Computed values

Within r2SCAN+rVV10, W (110) [Im-3m] on a GeS (100) [Pnma] substrate, fit 2 is found to have a shortest distance across of 2.38 Å and an interface dipole of 1.05 eV.